Computed values

With GGA-PBE, we obtain for CoTiO3 in R-3 a net spin moment of 0.60 μ_B/atom.

Calculations on TaNO in C2/m (-0.8% uniaxial strain along [100]) with RPBE yield an electron band mass of 1.10 m0.